Simulation summary

| Crystal | Symmetry | System | Functional | Remark | Result | expt. |
|---|---|---|---|---|---|---|
| Na2YAuCl6 | No. 225 | at 6 GPa | DFT-PBE | - | directionally averaged hole effective mass (harmonic mean) 0.643 m₀ | - |
| GaSc5N6 | No. 164 | - | DFT-PBE | doubtful: the gap is so narrow that the bands may be inverted | directionally averaged hole effective mass (harmonic mean) 0.595 m₀ | - |
| In3GaP4 | R3m | -1.5% uniaxial strain along [0001] | DFT (LDA) | - | directionally averaged hole effective mass (harmonic mean) 0.209 m₀ | - |
| La2ReO5 | P4/n | - | DFT-PBEsol | doubtful | directionally averaged hole effective mass (harmonic mean) 2.068 m₀ | - |
| ordered MgSn0.5Ge0.5N2 | No. 7 | +1% biaxial strain in the (001) plane | DFT-PBEsol | - | directionally averaged hole effective mass (harmonic mean) 0.487 m₀; strain energy 1.826 meV atom⁻¹; mean in-plane stress (negative in compression) 2.415 GPa | - |
| KLiTa2O6 | R3 | - | DFT (LDA) | doubtful | directionally averaged hole effective mass (harmonic mean) 1.943 m₀ | - |
| In3GaAl3P7 | No. 160 | - | DFT-PBEsol | - | directionally averaged hole effective mass (harmonic mean) 0.287 m₀ | - |
| ordered In0.75Ga0.25Se0.75S0.25 | - | atomically thin sheet, -2.4% biaxial strain in its plane | DFT-PBE | - | directionally averaged hole effective mass (harmonic mean) 0.282 m₀ | - |
| Mn4Te3Se | R-3m | - | DFT-PBE | - | directionally averaged hole effective mass (harmonic mean) 0.271 m₀; maximum local spin moment 4.100 Bohr magnetons | - |
| ordered GaTe0.5Se0.5 | No. 164 | - | PBE+D3(BJ) | - | directionally averaged hole effective mass (harmonic mean) 0.134 m₀; VRH shear modulus G 18.18 GPa; VRH Young's modulus 45.17 GPa; elastic stiffness constant C11 80.63 GPa; elastic stiffness constant C12 21.27 GPa | - |
| ordered Ga0.5Al0.5As0.5Sb0.5 | No. 160 | - | DFT-PBE | - | directionally averaged hole effective mass (harmonic mean) 0.116 m₀ | - |
| LuYSc2O6 | No. 123 | - | PW91 | doubtful | directionally averaged hole effective mass (harmonic mean) 0.650 m₀ | - |
| Ba2ZrPbO6 | No. 123 | -1% biaxial strain in the (110) plane | DFT-PBEsol | doubtful | directionally averaged hole effective mass (harmonic mean) 1.188 m₀ | - |
| Al3As2Sb | P3m1 | +1% biaxial strain in the (10-10) plane | PBEsol+D3(BJ) | - | directionally averaged hole effective mass (harmonic mean) 0.214 m₀ | - |
| CaCdAsBr | Pmm2 | - | DFT (LDA) | doubtful | directionally averaged hole effective mass (harmonic mean) 1.664 m₀ | - |
| ordered PbHf0.5Zr0.5O3 | No. 123 | - | DFT-PBE | doubtful | directionally averaged hole effective mass (harmonic mean) 1.691 m₀ | - |
| ordered ZrBr2.5Cl1.5 | No. 1 | +2.4% biaxial strain in the (010) plane | DFT (LDA) | doubtful | directionally averaged hole effective mass (harmonic mean) 1.433 m₀ | - |
| ordered GaTe0.5Se0.25S0.25 | No. 156 | - | PBEsol+D3(BJ) | doubtful: the gap is so narrow that the bands may be inverted | directionally averaged hole effective mass (harmonic mean) 0.211 m₀ | - |
| ordered PbHf0.5Ti0.5O3 | No. 99 | - | DFT-PBEsol | - | directionally averaged hole effective mass (harmonic mean) 0.532 m₀ | - |
| SnSiO4 | P21/c | +1% uniaxial strain along [100] | TPSS | - | directionally averaged hole effective mass (harmonic mean) 1.427 m₀; strain energy 0.670 meV atom⁻¹; uniaxial stress (tension positive) 2.435 GPa | - |
| α-Ga2O3 | R-3c | +1% uniaxial strain along [0001] | DFT-r2SCAN | - | directionally averaged hole effective mass (harmonic mean) 1.330 m₀; strain energy 0.905 meV atom⁻¹; uniaxial stress (tension positive) 3.151 GPa | - |
| ordered Cd0.75Zn0.25Se | No. 156 | - | DFT-PBEsol | - | directionally averaged hole effective mass (harmonic mean) 0.171 m₀ | - |
| θ-Al2O3 | No. 12 | +2% biaxial strain in the (001) plane, other dimensions held | DFT-PBE | - | directionally averaged hole effective mass (harmonic mean) 5.186 m₀; strain energy 9.888 meV atom⁻¹; mean in-plane stress (negative in compression) 8.289 GPa | - |
| ScTaO4 | P-4m2 | at 2.5 GPa | DFT-PBE | - | directionally averaged hole effective mass (harmonic mean) 1.153 m₀ | - |
| Sr2Ca2Sb2O | Imm2 | - | DFT-PBEsol | - | directionally averaged hole effective mass (harmonic mean) 0.263 m₀; VRH shear modulus G 28.62 GPa; VRH Young's modulus 70.59 GPa | - |
| B5AlP4As2 | No. 8 | - | DFT-PBEsol | - | directionally averaged hole effective mass (harmonic mean) 0.251 m₀; VRH shear modulus G 109.9 GPa; VRH Young's modulus 260.4 GPa; Hill-averaged Poisson ratio 0.185; empirically predicted hardness H_V 16.59 GPa | - |
| GaTe | - | sheet | DFT-r2SCAN | doubtful | directionally averaged hole effective mass (harmonic mean) 1.750 m₀ | - |
| Ti4PdPt3Sn4 | No. 215 | +6.75% shear strain between [110] and [001] | DFT-r2SCAN | - | directionally averaged hole effective mass (harmonic mean) 0.745 m₀; strain energy 19.65 meV atom⁻¹; τ 4.689 GPa | - |
| La3YO6 | No. 156 | -0.5% biaxial strain in the (0001) plane | DFT-PBE | doubtful | directionally averaged hole effective mass (harmonic mean) 2.494 m₀ | - |
| Ti2SiO6 | No. 5 | - | DFT-PBEsol | doubtful | directionally averaged hole effective mass (harmonic mean) 2.214 m₀ | - |
| wurtzite GaP | P63mc | - | TASK | - | directionally averaged hole effective mass (harmonic mean) 0.315 m₀ | GaP (cubic, F-43m): hole mass 0.6 m_e |
| ZnY6SiN8 | Pm | - | DFT-PBE | doubtful | directionally averaged hole effective mass (harmonic mean) 0.630 m₀ | - |